First-principles data

Calculations on V5CN4 (P-6m2) with linear response in PBEsol yield an electron-phonon coupling parameter λ_el-ph of 0.26.

With r2SCAN+rVV10, we obtain for LuNbO3 (Ima2) a D_calc of 8.63 g/cm³, an energy above the convex hull of competing phases of -48 meV/atom and a cohesive energy E_c of 7.29 eV per atom.

With r2SCAN, quasi-harmonic to first order, we obtain for fergusonite GdNbO4 an average linear CTE at 300 K (r2SCAN) of 10.6 ppm/°C, a mean linear CTE (300–1000 K, r2SCAN) of 11.7 ppm/°C, a Grüneisen γ (300 K, r²SCAN) of 1.71 and an α_V B_T (300 K, r²SCAN) of 4.27 MPa/K.

Calculations on Au3Si4P4H (Cmc21) with DFT-r2SCAN yield a magnetic moment per atom of 0.00 Bohr magnetons per atom.

With r2SCAN+U, we obtain for Cs3K2BaNi6O12 (P-1) a magnetic moment per atom of 0.00 Bohr magnetons per atom.

With DFT-r2SCAN, we obtain for B7O3N5 (R3m) a clamped-ion permittivity ε_∞ computed with the r2SCAN functional of 3.96.

With r2SCAN+U, we obtain for WO2 (P21/c) a bulk elastic modulus of 150 GPa.

Calculations on a (001)-oriented NaAlS2 surface (Pbca) with r2SCAN+rVV10 yield a VBM depth below vacuum of 6.11 eV.

Calculations on BiInSi2Te6 (R3) (temperature: 900, bands: hse06, carriers: electrons, doping: 19) with r2SCAN's bands fitted to HSE06's (with spin-orbit coupling) yield a HSE06+SOC band gap of the bands used of 1.00 eV.

With DFT-r2SCAN, we obtain for Li2HfTiIr2GeSi (P-4m2) a D_calc of 10.66 g/cm³, an energy above the convex hull of competing phases of 12 meV/atom and a cohesive energy E_c of 5.48 eV per atom.

Calculations on KSr2As (R-3m) with r2SCAN+rVV10, from the Fermi surface yield an average plasma frequency of 2.62 eV.

Calculations on CrVF4 (C2/m) with r2SCAN+U yield a bulk elastic modulus of 95 GPa.

Calculations on a (20-21)-oriented Cr3Tc2C4 surface (P63/mmc) (spin polarization neglected) with DFT-r2SCAN yield a surface energy γ of 3.33 J/m2.

Calculations on a (311)-oriented TaReB surface (Pmma) with DFT-r2SCAN yield a vacuum work function of 4.78 eV.

Calculations on zinc-blende BeS (F-43m) with r2SCAN+rVV10 yield a D_calc of 2.38 g/cm³, an energy above the convex hull of competing phases of -1237 meV/atom and a cohesive energy E_c of 4.72 eV per atom. In experiments on it, the density is 2.36 g/cm³ (ZnS type) and the cohesive energy is 199.7 kcal/mol.

Calculations on wurtzite AlSb with DD-r2SCANH with spin-orbit coupling yield an offset of the lowest direct gap above the band gap computed with DD-r²SCANH of 0.00 eV.

Calculations on a (110)-oriented CuCo4InSe8 surface (F-43m) (spin polarization neglected) with DFT-r2SCAN yield a surface energy γ of 0.94 J/m2.

With DFT-r2SCAN, we obtain for HfTa5N3 (Cm) an elastic shear modulus of 147 GPa and an E of 377 GPa.

With r2SCAN+rVV10, for the best-conducting or the mean polarisation, we obtain for Na3W2O7 (Cmc21) a lowest plasmon energy ħω_p (highest-conductivity or averaged polarization) of 1.80 eV.

With DFT-r2SCAN, we obtain for YCdSnSbO7 (Imma) a D_calc of 6.62 g/cm³, an energy above the convex hull of competing phases of -19 meV/atom and a cohesive energy E_c of 5.02 eV per atom.

With r2SCAN+rVV10, we obtain for a (100)-oriented RuAsSe surface (P21/c) a surface energy γ of 1.27 J/m2.

With DFT-r2SCAN, we obtain for a (21-30)-oriented Mo2GeAs surface (P-6m2) a surface energy γ of 1.96 J/m2.

Calculations on Ni2GaAl2 (I4mm) with phonons alone in r2SCAN, at 300 K yield a r2SCAN electron mean free path at 300 K, including any spin-orbit correction of 10.9 nm and a ρ_ph(300 K) of 12.95 micro-ohm cm.

Calculations on a (231)-oriented TlCd4O4 surface (I4/m) with DFT-PBEsol yield a surface energy γ of 0.53 J/m2.

With DFT-HSE06, we obtain for Ge2B2As4O13 (Pba2) an enthalpy of formation of -1.63 eV per atom.

Calculations on KCaBr5 (Pnma) with HSEsol yield a magnetic moment per atom of 0.00 Bohr magnetons per atom.

With Boltzmann equation in the hybrid HSE06, we obtain for NiGeO3 (R-3) a relative coherence contribution to the lattice thermal conductivity at 300 K (BTE, HSE06) of 1.86 % and a mean phonon Γ/ω (HSE06, 300 K) of 1.3 %.

Calculations on a (111)-oriented TlVCl6 surface (C2/c) with r2SCAN+rVV10 yield a VBM depth below vacuum of 7.53 eV.

With TASK, we obtain for CdZnP4 (Pc) a calculated energy band gap of 2.10 eV.

Calculations on Fe3Ni2 (R-3m) with DFT-r2SCAN yield a D_calc of 8.27 g/cm³, an energy above the convex hull of competing phases of 79 meV/atom, a cohesive energy E_c of 4.67 eV per atom and a density of states at the Fermi level of 0.93 per eV per atom.

With DFT-PBEsol, we obtain for Cs2Co2PtTe6 (P21/c) an enthalpy of formation of -0.46 eV per atom.

Calculations on a (001)-oriented Ni3P2 surface (C2/m) (spin polarization neglected) with DFT-r2SCAN yield a surface energy γ of 0.81 J/m2.